Relaxed structures from a DFT study of these cases:
- a Si dangling bond (backed by three Si, a centre of the Pb family) with added F near the interface of HfO2/SiO2 on Si(110)
- a Si dangling bond (backed by three Si, a centre of the Pb family) near the interface of HfO2/SiO2 on Si(110)

They can include metastable forms and reference structures, such as a clean host or a free molecule. Learned potentials proposed many of the starting structures, and made any amorphous part.

A periodic cell (FH3Hf34O130Si122), relaxed in r2SCAN:
290
Lattice="10.8885 0 0 0 11.549 0 -0.6497 0.8591 35.8661" pbc="T T T"
Si 8.474 6.321 0.064
Si 6.698 3.83 0.199
Si 2.407 5.891 0.172
Si 6.875 8.052 0.246
Si 1.228 7.969 0.31
Si 2.603 9.892 0.257
Si 7.966 10.107 0.325
Si 2.601 2.103 0.439
Si 6.515 0.375 0.482
Si 8.124 2.034 0.458
Si 1.164 3.939 0.531
Si 1.242 0.223 0.571
Si 3.978 5.996 2.042
Si 5.397 7.921 2.141
Si 5.397 4.096 2.199
Si 9.463 6.026 2.211
Si 3.96 9.813 2.208
Si 3.981 2.2 2.325
Si 10.801 7.976 2.285
Si 9.362 9.879 2.272
Si 5.234 0.228 2.382
Si 10.78 0.199 2.45
Si 9.445 2.125 2.379
Si 10.751 4.059 2.429
Si 2.643 6.01 4.085
Si 8.071 6.013 4.131
Si 6.672 7.905 4.141
Si 6.683 0.209 4.23
Si 8.02 2.144 4.236
Si 2.596 2.177 4.23
Si 6.7 4.099 4.165
Si 1.255 7.926 4.208
Si 2.632 9.821 4.184
Si 8.03 9.828 4.207
Si 1.294 0.209 4.283
Si 1.26 4.105 4.289
Si 5.325 0.222 6.139
Si 10.768 0.213 6.144
Si 3.98 2.159 6.128
Si 5.335 4.087 6.095
Si 3.954 5.997 6.075
Si 9.401 6.004 6.091
Si -0.104 7.912 6.135
Si 5.324 7.907 6.077
Si 3.984 9.835 6.119
Si 9.403 9.83 6.134
Si 9.411 2.151 6.156
Si 10.77 4.088 6.2
Si 1.266 0.212 8.02
Si 6.677 4.07 8.036
Si 8.033 6.001 8.01
Si 6.649 7.905 8.014
Si 6.674 0.223 8.06
Si 8.043 2.15 8.089
Si 2.615 2.151 8.051
Si 1.247 4.068 8.129
Si 2.618 5.981 8.053
Si 1.265 7.919 8.056
Si 2.623 9.839 8.056
Si 8.016 9.826 8.055
Si 9.447 6.012 9.89
Si 5.284 7.9 9.941
Si -0.155 11.744 9.862
Si 9.438 2.139 10.008
Si 3.927 2.154 10.009
Si 5.346 4.043 9.989
Si 3.951 5.946 10.022
Si -0.102 7.933 9.967
Si 3.945 9.842 10.028
Si 9.385 9.831 9.974
Si 5.305 11.769 9.976
Si -0.127 4.088 10.063
Si 2.395 2.184 11.839
Si 6.881 4.032 11.806
Si 8.118 6.007 11.787
Si 6.729 7.888 11.776
Si 1.15 11.745 11.753
Si 1.274 7.883 11.882
Si 8.063 9.833 11.942
Si 6.699 11.783 11.861
Si 8.142 2.069 11.982
Si 2.576 5.953 11.982
Si 2.556 9.86 11.975
Si 1.055 4.083 12.127
Si 5.395 4.107 13.535
Si 5.18 0.453 13.616
Si 3.852 2.352 13.593
Si 5.407 8.012 13.678
Si -0.105 11.715 13.707
Si 4.091 6.015 13.802
Si 9.307 6.003 13.798
Si -0.048 7.788 13.793
Si 4.129 9.936 13.761
Si 9.514 9.692 13.851
Si 9.246 1.9 14.124
Si 10.465 3.997 14.16
O 1.261 11.847 14.681
H 5.891 0.745 14.863
H 8.306 6.223 14.882
O 6.387 8.324 14.96
O 3.292 2.791 15.119
O 5.642 3.957 15.209
O 0.855 7.797 15.203
O 3.517 5.485 15.291
O 8.777 9.339 15.295
O 8.261 1.477 15.409
O 3.884 9.719 15.389
O 0.264 4.236 15.672
Si 4.111 4.037 15.846
Si 7.292 9.228 15.94
O 6.852 10.788 16.101
Si 1.258 11.53 16.255
O 0.435 10.144 16.401
Si 7.618 0.582 16.629
Si 0.935 8.615 16.588
Si 3.457 9.916 16.915
O 0.492 1.145 17.009
O 2.7 11.352 16.952
Si -0.136 4.497 17.207
O 2.433 8.678 17.202
O 4.038 3.923 17.436
O 9.399 5.386 17.359
O 7.196 8.496 17.362
O 6.529 1.41 17.526
O -0.037 8.009 17.701
O 8.783 11.64 17.65
O 10.395 3.159 18.038
O 1.054 5.24 18.023
O 4.538 9.929 18.122
Si 0.456 1.919 18.404
O 7.039 5.88 18.64
Si 8.63 5.752 18.714
O 1.915 2.309 19.01
Si 6.497 1.793 19.113
O 8.972 7.327 19.168
Hf 6.837 7.929 19.189
Si 10.473 7.995 19.252
O 7.295 3.155 19.352
Hf 3.632 3.705 19.35
Hf 9.1 11.121 19.51
O -0.128 1.003 19.645
Si 1.233 5.532 19.631
O 4.984 2.049 19.746
O 4.756 7.897 19.669
Si 4.214 9.476 19.67
O 2.82 5.571 19.864
O 7.695 9.611 19.904
O 7.235 0.599 19.979
O 0.567 6.971 20.018
O 10.365 9.436 19.982
O 8.981 4.982 20.097
O 2.713 9.791 20.125
O 0.56 4.349 20.499
O 5.005 4.769 20.5
Hf 6.979 4.543 20.733
O 5.208 10.109 20.775
O 6.684 6.713 21.017
Hf 1.584 1.464 21.08
O 2.973 2.953 21.143
Hf 4.46 6.625 21.418
O 9.014 11.285 21.547
Hf 6.891 10.76 21.63
O 3.149 12.023 21.785
Hf 10.07 4.649 21.939
Hf 4.564 2.098 21.986
O 3.056 7.95 22.02
O 0.697 11.192 22
O 6.363 3.053 22.067
O 9.518 7.437 22.105
Hf 2.459 9.988 22.138
Hf 9.967 9.423 22.249
O 8.049 5.016 22.539
O 7.769 9.204 22.622
O 5.627 12.005 22.637
O 9.417 2.865 22.7
O 0.985 2.153 22.838
O 3.373 5.561 22.802
Hf 7.707 7.113 22.825
O 0.491 5.539 23.011
O 0.92 8.773 22.956
O 5.575 7.385 23.107
Hf 10.107 0.867 23.244
Hf 1.753 6.972 23.465
O 3.73 2.868 23.734
Hf 7.547 2.897 23.761
O 3.747 10.01 23.758
O 8.194 0.959 23.884
O 9.768 10.482 23.911
O 5.948 4.664 24.455
Hf 3.983 4.812 24.535
Hf 4.846 8.48 24.623
O 6.243 10.118 24.631
Hf 4.918 11.669 24.582
O 6.023 1.855 24.816
Hf 1.861 2.283 24.756
O 8.3 6.707 24.767
O 3.296 7.112 24.844
O 0.141 1.146 25.031
O 3.075 0.759 25.265
O 2.042 4.265 25.268
O 0.644 6.798 25.383
Hf 8.231 10.52 25.418
O 7.932 3.503 25.656
Hf 7.111 5.429 26.029
O 5.827 7.071 26.007
O 9.659 9.198 26.014
Hf 9.754 7.319 26.143
O 8.831 12.015 26.487
O 3.86 5.391 26.647
O 4.455 9.221 26.592
O 5.197 11.782 26.634
Hf 6.428 2.307 26.757
Hf 1.705 5.644 26.809
O 1.553 2.053 26.907
O 7.316 9.832 27.09
Hf -0.158 12.058 27.071
O 4.381 2.539 27.205
Hf 3.2 0.793 27.425
O 6.217 4.236 27.424
O 8.527 6.13 27.351
O 1.678 10.836 27.384
Hf 4.402 7.329 27.458
O 0.092 4.678 27.591
O 2.387 7.513 27.617
Hf 5.661 10.199 27.922
O -0.204 7.431 28.028
Hf 1.074 9.033 28.271
Hf 4.366 4.174 28.409
O 6.813 1.497 28.494
O -0.482 1.758 28.493
O 2.42 4.534 28.48
O 10.33 10.405 28.511
Hf 0.989 3.041 28.739
O 5.244 8.507 28.949
Hf 9.712 5.699 29.015
O 4.879 6.05 29.021
O 4.246 11.432 29.02
O 2.587 1.827 29.282
O 8.197 4.62 29.744
O 8.063 11.236 29.764
Si 9.547 10.624 29.924
Si 7.305 1.101 29.972
O 0.156 4.396 30.143
O 1.681 8.994 30.081
O 4.691 3.277 30.275
Hf 4.092 1.144 30.593
O 8.313 2.178 30.601
Hf 5.296 7.21 30.639
O 9.338 9.221 30.629
O 9.63 6.735 30.709
O -0.372 11.544 30.83
O 6.013 0.887 30.911
O 7.154 7.66 30.982
Si 8.13 3.716 31.073
Si 8.712 7.908 31.31
O 3.875 8.304 31.392
Si 2.292 8.49 31.51
O 0.46 2.367 31.596
Si 0.013 3.933 31.707
Si 5.167 4.004 31.695
O 4.811 5.551 31.702
O 6.757 3.844 31.909
O 1.567 7.103 31.929
Si -0.158 0.939 32.101
O 9.347 4.053 32.114
O 3.326 11.749 32.122
O 4.37 2.998 32.735
O 1.011 4.705 32.709
O 1.953 9.536 32.683
O 9.335 1.131 32.89
O 8.757 8.18 32.916
Si 2.301 11.039 33.145
O 0.913 11.857 33.112
Si 1.144 6.246 33.222
O -0.318 6.613 33.816
Si 9.484 7.728 34.274
Si 4.274 2.9 34.365
O 2.213 6.47 34.442
Si 9.02 1.17 34.464
O 2.785 10.967 34.7
O 2.729 2.882 34.836
F 5.269 8.758 34.817
O 5.026 1.58 34.941
O 8.184 2.502 34.868
O 4.965 4.255 34.921
O 8.243 11.351 34.872
O -0.553 8.948 34.956
O -0.463 1.281 35.214
H -0.463 4.61 35.288
O 6.826 5.967 35.43

A periodic cell (FH3Hf34O130Si122), relaxed in r2SCAN:
290
Lattice="10.8885 0 0 0 11.549 0 -0.6497 0.8591 35.8661" pbc="T T T"
Si 2.406 5.849 0.159
Si 2.543 9.864 0.242
Si 6.757 3.953 0.332
Si 8.027 5.985 0.257
Si 1.183 7.906 0.309
Si 6.716 7.963 0.262
Si 7.906 10.032 0.324
Si 6.495 0.37 0.511
Si 8.099 2.043 0.506
Si 2.586 2.132 0.46
Si 1.107 3.94 0.526
Si 1.229 0.225 0.552
Si 3.928 5.959 2.073
Si 5.308 7.905 2.189
Si 3.885 9.798 2.217
Si 5.357 4.066 2.264
Si 9.334 5.976 2.265
Si 10.726 7.908 2.275
Si 9.322 9.838 2.265
Si 5.183 0.201 2.394
Si 10.758 0.163 2.439
Si 9.431 2.093 2.409
Si 3.935 2.177 2.365
Si 10.693 4.049 2.434
Si 2.591 5.983 4.107
Si 6.639 0.182 4.239
Si 6.66 4.068 4.221
Si 8.009 5.99 4.206
Si 1.188 7.888 4.205
Si 6.621 7.889 4.168
Si 2.567 9.791 4.194
Si 7.994 9.804 4.212
Si 1.243 0.181 4.295
Si 7.985 2.115 4.254
Si 2.542 2.154 4.257
Si 1.205 4.085 4.297
Si 5.279 0.196 6.149
Si 5.285 4.06 6.131
Si 3.912 5.976 6.091
Si 9.361 5.986 6.138
Si 5.279 7.889 6.099
Si 10.742 7.891 6.149
Si 3.933 9.811 6.126
Si 9.36 9.809 6.145
Si 10.724 0.191 6.157
Si 3.932 2.133 6.151
Si 9.367 2.127 6.176
Si 10.725 4.065 6.215
Si 1.226 0.193 8.031
Si 7.989 5.983 8.045
Si 6.609 7.889 8.032
Si 6.631 0.203 8.07
Si 2.575 2.13 8.074
Si 8.001 2.13 8.105
Si 1.21 4.049 8.14
Si 6.637 4.051 8.061
Si 2.58 5.963 8.068
Si 1.229 7.902 8.065
Si 2.586 9.822 8.069
Si 7.975 9.808 8.067
Si 9.413 5.997 9.914
Si 10.697 11.729 9.871
Si 3.894 2.138 10.026
Si 9.404 2.124 10.017
Si 5.312 4.028 10.01
Si 3.917 5.932 10.036
Si -0.138 7.919 9.975
Si 5.249 7.886 9.958
Si 3.912 9.828 10.039
Si 9.35 9.817 9.982
Si 5.272 11.754 9.991
Si -0.161 4.073 10.073
Si 6.856 4.022 11.817
Si 8.092 5.997 11.812
Si 6.703 7.877 11.787
Si 1.121 11.734 11.757
Si 2.365 2.171 11.854
Si 1.245 7.871 11.884
Si 6.672 11.772 11.873
Si 8.115 2.059 11.991
Si 2.546 5.943 11.993
Si 2.522 9.847 11.98
Si 8.034 9.823 11.951
Si 1.027 4.073 12.133
Si 5.369 4.098 13.539
Si 5.15 0.442 13.624
Si 3.825 2.343 13.605
Si 5.383 8.006 13.686
Si -0.125 11.713 13.713
Si 4.067 6.008 13.81
Si 9.286 6.001 13.82
Si -0.067 7.786 13.798
Si 4.1 9.925 13.759
Si 9.496 9.69 13.852
Si 9.23 1.9 14.126
Si 10.449 3.995 14.165
O 1.247 11.851 14.678
H 5.852 0.718 14.881
H 8.291 6.22 14.908
O 6.365 8.329 14.963
O 3.275 2.783 15.134
O 5.625 3.95 15.21
O 0.852 7.809 15.198
O 3.499 5.477 15.301
O 8.763 9.335 15.297
O 8.242 1.478 15.407
O 3.861 9.707 15.388
O 0.268 4.234 15.668
Si 4.098 4.031 15.853
Si 7.279 9.227 15.941
O 6.845 10.786 16.112
Si 1.256 11.539 16.253
O 0.43 10.155 16.406
Si 7.614 0.582 16.631
Si 0.928 8.624 16.584
Si 3.45 9.916 16.915
O 2.7 11.357 16.947
O 0.503 1.161 17.009
Si -0.118 4.508 17.205
O 2.422 8.684 17.212
O 4.043 3.92 17.442
O 9.416 5.396 17.357
O 7.194 8.489 17.359
O 6.529 1.412 17.531
O 8.789 11.648 17.643
O -0.05 8.015 17.689
O 10.419 3.175 18.046
O 1.075 5.258 18.008
O 4.54 9.93 18.113
Si 0.478 1.932 18.405
O 7.058 5.884 18.642
Si 8.649 5.759 18.712
O 1.938 2.315 19.012
Si 6.515 1.802 19.114
O 8.987 7.333 19.175
Hf 6.856 7.936 19.191
Si 10.486 8.005 19.245
O 7.313 3.165 19.344
Hf 3.654 3.718 19.359
Hf 9.123 11.136 19.501
O -0.107 1.014 19.644
Si 1.261 5.551 19.615
O 4.777 7.906 19.668
Si 4.232 9.484 19.665
O 5.006 2.058 19.755
O 2.847 5.586 19.855
O 7.719 9.623 19.89
O 7.261 0.612 19.977
O 0.595 6.99 20.003
O 10.386 9.449 19.972
O 9.005 4.987 20.092
O 2.735 9.804 20.128
O 0.588 4.37 20.486
O 5.029 4.778 20.506
Hf 7.005 4.551 20.73
O 5.233 10.12 20.762
O 6.708 6.72 21.016
Hf 1.617 1.468 21.075
O 2.999 2.962 21.147
Hf 4.492 6.638 21.42
O 9.041 11.296 21.539
Hf 6.918 10.766 21.617
O 3.183 12.033 21.79
Hf 10.103 4.663 21.929
Hf 4.595 2.109 21.988
O 3.092 7.966 22.019
O 0.729 11.203 21.993
O 6.398 3.059 22.061
O 9.552 7.445 22.091
Hf 2.494 9.999 22.142
Hf 10 9.434 22.234
O 8.081 5.025 22.535
O 7.804 9.211 22.606
O 5.662 12.012 22.631
O 9.452 2.874 22.684
O 1.021 2.167 22.829
O 3.404 5.575 22.801
Hf 7.741 7.126 22.816
O 0.952 8.784 22.948
O 0.525 5.549 23.001
O 5.61 7.405 23.105
Hf 10.145 0.881 23.231
Hf 1.787 6.982 23.457
O 3.761 2.892 23.731
Hf 7.586 2.913 23.75
O 3.789 10.023 23.76
O 8.237 0.976 23.89
O 9.802 10.493 23.895
O 5.984 4.688 24.446
Hf 4.018 4.835 24.539
Hf 4.884 8.495 24.624
O 6.293 10.129 24.624
Hf 4.975 11.681 24.581
Hf 1.911 2.297 24.746
O 6.054 1.88 24.793
O 8.342 6.735 24.755
O 3.336 7.127 24.837
O 0.19 1.15 25.012
O 3.133 0.769 25.259
O 2.081 4.28 25.274
O 0.69 6.814 25.364
Hf 8.283 10.543 25.404
O 7.965 3.523 25.648
Hf 7.156 5.451 26.014
O 5.869 7.087 26
O 9.725 9.225 26.005
Hf 9.802 7.345 26.124
O 8.873 12.034 26.486
O 4.517 9.243 26.605
O 5.278 11.812 26.64
Hf 6.45 2.348 26.739
O 3.894 5.419 26.651
Hf 1.75 5.681 26.808
O 1.6 2.049 26.887
Hf -0.105 12.069 27.05
O 7.377 9.824 27.064
O 4.401 2.57 27.176
O 8.581 6.144 27.334
Hf 3.259 0.796 27.413
O 6.233 4.281 27.401
O 1.741 10.841 27.379
Hf 4.466 7.343 27.465
O 0.143 4.667 27.565
O 2.453 7.552 27.612
Hf 5.742 10.205 27.925
O -0.117 7.411 27.987
Hf 1.121 9.043 28.264
Hf 4.398 4.18 28.417
O 6.803 1.667 28.529
O -0.429 1.753 28.489
O 2.459 4.558 28.477
O -0.511 10.448 28.463
Hf 1.039 3.043 28.701
O 5.374 8.499 28.941
Hf 9.773 5.672 28.978
O 4.901 6.058 29.032
O 4.301 11.437 29.017
O 2.637 1.834 29.262
O 8.017 11.296 29.629
O 8.254 4.624 29.731
Si 9.48 10.627 29.81
Si 7.303 1.165 29.968
O 0.194 4.339 30.13
O 1.718 8.976 30.081
O 4.688 3.292 30.306
O 9.157 9.156 30.294
Hf 4.105 1.138 30.593
O 8.344 2.189 30.63
O 9.755 6.742 30.648
Hf 5.353 7.21 30.643
O 6.031 0.912 30.926
O -0.504 11.458 30.857
Si 8.172 3.741 31.074
O 7.223 7.5 31.06
Si 8.779 7.891 31.198
O 3.984 8.403 31.353
Si 2.392 8.479 31.488
O 0.421 2.294 31.613
Si 0.053 3.882 31.698
Si 5.189 4.039 31.709
O 4.815 5.584 31.713
O 6.787 3.896 31.884
O 1.806 7.019 31.882
Si -0.236 0.879 32.104
O 9.393 4.075 32.113
O 3.278 11.76 32.109
O 1.11 4.638 32.658
O 9.011 8.35 32.735
O 1.99 9.485 32.677
O 4.418 3.083 32.8
O 9.274 1.11 32.914
Si 2.269 11.011 33.129
O 0.842 11.759 33.088
Si 1.297 6.182 33.157
O -0.17 6.623 33.642
Si 9.592 7.681 34.064
Si 4.348 3.046 34.43
Si 8.969 1.157 34.491
O 2.28 6.395 34.453
O 2.738 10.958 34.692
F 5.087 8.78 34.84
O 8.139 2.492 34.907
O 2.804 3.058 34.912
O 5.11 4.398 34.932
O 8.431 6.881 34.858
O 8.201 11.33 34.899
O 5.031 1.68 34.99
O -0.627 8.832 34.988
O -0.497 1.28 35.21
H -0.49 4.622 35.255

A periodic cell (FH3Hf34O130Si122), relaxed in HSE06:
290
Lattice="10.8885 0 0 0 11.549 0 -0.6497 0.8591 35.8661" pbc="T T T"
Si 2.402 5.854 0.184
Si 8.031 5.986 0.299
Si 1.176 7.908 0.328
Si 6.726 7.967 0.284
Si 2.544 9.863 0.253
Si 7.906 10.043 0.34
Si 6.764 3.957 0.368
Si 6.499 0.382 0.528
Si 8.108 2.046 0.529
Si 2.591 2.138 0.481
Si 1.236 0.226 0.571
Si 1.112 3.942 0.553
Si 3.927 5.961 2.091
Si 5.306 7.907 2.202
Si 3.887 9.799 2.228
Si 5.353 4.067 2.286
Si 9.341 5.981 2.293
Si 10.724 7.916 2.292
Si 9.325 9.847 2.278
Si 5.182 0.203 2.406
Si 9.438 2.096 2.43
Si 3.934 2.178 2.387
Si 10.763 0.167 2.456
Si 10.695 4.053 2.456
Si 2.59 5.986 4.118
Si 6.639 0.184 4.246
Si 6.66 4.07 4.235
Si 8.007 5.993 4.221
Si 1.19 7.891 4.215
Si 6.621 7.892 4.176
Si 2.568 9.793 4.202
Si 7.993 9.807 4.219
Si 1.245 0.182 4.309
Si 7.983 2.117 4.265
Si 2.539 2.155 4.272
Si 1.207 4.088 4.314
Si 5.277 0.198 6.149
Si 5.282 4.061 6.138
Si 3.912 5.978 6.096
Si 9.36 5.987 6.145
Si 5.277 7.89 6.104
Si 3.934 9.812 6.129
Si 9.359 9.809 6.147
Si 10.72 0.192 6.163
Si 3.932 2.135 6.158
Si 9.366 2.128 6.182
Si 10.721 4.067 6.224
Si 10.74 7.893 6.153
Si 1.226 0.193 8.029
Si 7.985 5.983 8.045
Si 6.608 7.889 8.033
Si 6.63 0.204 8.065
Si 2.572 2.131 8.074
Si 7.997 2.13 8.106
Si 1.209 4.049 8.141
Si 6.635 4.051 8.062
Si 2.577 5.963 8.066
Si 1.228 7.902 8.062
Si 2.582 9.822 8.065
Si 7.972 9.809 8.063
Si 9.413 5.996 9.903
Si 10.695 11.73 9.865
Si 3.89 2.138 10.022
Si 9.403 2.123 10.011
Si 5.304 4.028 10.002
Si 3.912 5.931 10.03
Si -0.141 7.918 9.966
Si 5.242 7.886 9.952
Si 3.907 9.827 10.029
Si 9.35 9.817 9.971
Si 5.263 11.753 9.975
Si -0.164 4.072 10.068
Si 1.118 11.735 11.749
Si 2.365 2.171 11.848
Si 6.853 4.021 11.797
Si 8.084 5.996 11.791
Si 6.7 7.877 11.775
Si 6.665 11.768 11.846
Si 1.24 7.867 11.872
Si 8.029 9.823 11.928
Si 8.103 2.055 11.973
Si 2.541 5.94 11.983
Si 2.513 9.845 11.962
Si 1.024 4.071 12.124
Si 5.371 4.101 13.52
Si 5.148 0.434 13.596
Si 3.836 2.345 13.591
Si 5.379 8.007 13.672
Si 4.091 9.922 13.732
Si -0.14 11.712 13.694
Si 4.07 6.005 13.792
Si 9.275 5.994 13.793
Si -0.085 7.781 13.776
Si 9.483 9.687 13.828
Si 9.214 1.897 14.104
Si 10.434 3.99 14.139
O 1.222 11.861 14.664
H 5.868 0.679 14.846
H 8.286 6.206 14.885
O 6.345 8.341 14.956
O 3.294 2.786 15.118
O 5.633 3.96 15.187
O 0.821 7.795 15.179
O 3.51 5.477 15.281
O 8.741 9.335 15.264
O 8.241 1.478 15.393
O 3.844 9.705 15.357
O 0.233 4.226 15.648
Si 4.111 4.035 15.835
Si 7.267 9.234 15.927
O 6.848 10.795 16.107
Si 1.244 11.529 16.232
O 0.422 10.145 16.365
Si 7.619 0.587 16.623
Si 0.912 8.616 16.557
Si 3.433 9.902 16.884
O 2.687 11.341 16.919
O 0.502 1.139 17.012
Si -0.145 4.495 17.184
O 2.407 8.671 17.172
O 9.387 5.374 17.347
O 7.185 8.497 17.345
O 4.049 3.921 17.423
O 6.54 1.421 17.523
O 8.79 11.653 17.633
O -0.059 8.027 17.675
O 10.413 3.159 18.023
O 1.04 5.252 17.985
O 4.512 9.913 18.088
Si 0.477 1.926 18.394
O 7.047 5.891 18.638
Si 8.635 5.755 18.703
O 1.932 2.315 19.001
Si 6.521 1.808 19.104
O 8.98 7.33 19.152
Hf 6.854 7.942 19.175
Si 10.478 8.003 19.229
O 7.307 3.174 19.338
Hf 3.653 3.718 19.338
Hf 9.124 11.136 19.488
O -0.105 1.015 19.635
Si 1.238 5.54 19.588
Si 4.227 9.489 19.648
O 5.014 2.061 19.745
O 4.775 7.914 19.665
O 2.823 5.566 19.815
O 7.722 9.628 19.875
O 7.27 0.621 19.964
O 0.583 6.982 19.978
O 10.377 9.441 19.962
O 8.989 4.991 20.084
O 2.74 9.808 20.131
O 0.565 4.372 20.47
O 5.014 4.791 20.498
Hf 6.99 4.559 20.721
O 5.244 10.137 20.718
O 6.699 6.729 21.009
Hf 1.613 1.463 21.065
O 3.001 2.949 21.122
Hf 4.491 6.65 21.418
O 9.037 11.292 21.526
Hf 6.918 10.77 21.595
O 3.174 12.034 21.794
Hf 10.092 4.666 21.922
Hf 4.591 2.106 21.975
O 3.092 7.973 22.023
O 0.723 11.203 21.983
O 6.388 3.068 22.059
O 9.544 7.457 22.1
Hf 2.487 10.001 22.141
Hf 9.993 9.44 22.23
O 8.073 5.036 22.515
O 7.791 9.217 22.592
O 5.657 12.01 22.624
O 9.445 2.889 22.701
O 1.012 2.161 22.815
O 3.398 5.584 22.788
Hf 7.734 7.129 22.809
O 0.949 8.787 22.94
O 0.517 5.556 22.982
O 5.606 7.4 23.101
Hf 10.137 0.885 23.234
Hf 1.781 6.981 23.448
O 3.756 2.897 23.714
Hf 7.573 2.907 23.75
O 3.782 10.02 23.76
O 8.23 0.981 23.876
O 9.795 10.5 23.89
O 5.974 4.684 24.453
Hf 4.01 4.844 24.527
Hf 4.877 8.491 24.621
O 6.277 10.124 24.629
Hf 4.963 11.677 24.573
Hf 1.909 2.301 24.731
O 8.329 6.714 24.749
O 6.051 1.868 24.803
O 3.332 7.111 24.83
O 0.196 1.159 25.004
O 3.127 0.781 25.252
O 2.089 4.281 25.264
O 0.69 6.803 25.357
Hf 8.273 10.534 25.406
O 7.945 3.518 25.648
Hf 7.143 5.444 26.014
O 5.86 7.086 25.999
O 9.676 9.19 25.982
Hf 9.796 7.319 26.113
O 8.901 12.018 26.464
O 4.5 9.228 26.592
O 5.24 11.805 26.633
Hf 6.438 2.345 26.746
O 3.894 5.414 26.653
Hf 1.755 5.679 26.802
O 1.601 2.056 26.881
Hf -0.097 12.076 27.046
O 7.357 9.867 27.079
O 4.407 2.564 27.211
O 8.582 6.132 27.325
Hf 3.247 0.804 27.408
O 6.23 4.273 27.412
O 1.732 10.839 27.374
Hf 4.455 7.339 27.462
O 0.145 4.682 27.571
O 2.441 7.544 27.607
Hf 5.707 10.21 27.914
O -0.131 7.422 27.979
Hf 1.114 9.042 28.272
Hf 4.399 4.191 28.428
O 6.835 1.614 28.506
O -0.424 1.767 28.474
O 2.459 4.558 28.471
O -0.498 10.46 28.483
Hf 1.037 3.053 28.697
O 5.341 8.506 28.933
Hf 9.768 5.68 28.981
O 4.899 6.068 29.033
O 4.282 11.438 29.011
O 2.629 1.836 29.262
O 8.255 4.627 29.732
O 8.054 11.292 29.687
Si 9.525 10.654 29.849
Si 7.314 1.155 29.966
O 0.192 4.346 30.133
O 1.732 8.961 30.078
O 4.677 3.298 30.326
O 9.257 9.191 30.379
Hf 4.101 1.141 30.586
O 8.332 2.198 30.631
O 9.726 6.751 30.644
Hf 5.358 7.233 30.639
O 6.025 0.911 30.898
O -0.453 11.508 30.867
O 7.222 7.585 31.021
Si 8.171 3.747 31.073
Si 8.784 7.914 31.215
O 3.984 8.404 31.365
Si 2.395 8.494 31.496
O 0.431 2.326 31.647
Si 0.051 3.907 31.704
Si 5.193 4.053 31.72
O 4.842 5.601 31.706
O 6.789 3.904 31.882
O 1.798 7.05 31.92
Si -0.214 0.909 32.132
O 9.389 4.088 32.109
O 3.295 11.787 32.128
O 1.104 4.668 32.661
O 1.995 9.523 32.66
O 4.429 3.123 32.831
O 8.976 8.312 32.772
O 9.291 1.117 32.938
Si 2.285 11.034 33.14
O 0.866 11.795 33.112
Si 1.294 6.2 33.184
O -0.172 6.624 33.68
Si 9.581 7.67 34.097
Si 8.973 1.159 34.512
Si 4.359 3.071 34.457
O 2.273 6.405 34.48
O 2.739 10.949 34.705
F 5.12 8.775 34.85
O 8.153 2.495 34.937
O 2.819 3.076 34.944
O 8.434 6.869 34.905
O 8.191 11.339 34.911
O 5.041 1.704 35.01
O 5.121 4.416 34.968
O -0.635 8.825 35.011
O -0.499 1.263 35.24
H -0.482 4.625 35.283
